Computed values

optB86b-vdW on r2SCAN geometries predicts that Fe migration by the vacancy mechanism in NbB2 [P6/mmm] (on Nb's site, paired with a vacancy of Nb) has a μ(Fe) at the transition state of 0.4 μB.
RPBE on r2SCAN geometries gives Fe at a substitutional site (FeTa) in tetragonal Ta [P42/mnm, #136] (most favorable crystallographically distinct site) a local magnetic moment on Fe of 1.32 μB.
DFT (r2SCAN) gives substitutional Fe on the Hf site at the coherent (111) twin boundary with the mirror plane on the cation layer in cubic HfN [Fm-3m, #225] a μ(Fe) at the nearest site to the fault plane of 3.11 μB and a magnetic moment of Fe far from the fault of 3.03 μB.
optB86b-vdW on r2SCAN geometries predicts that Fe migration by the interstitial mechanism in Ti2AlN [P63/mmc] has a local magnetic moment on Fe in the most stable configuration of 0.9 μB.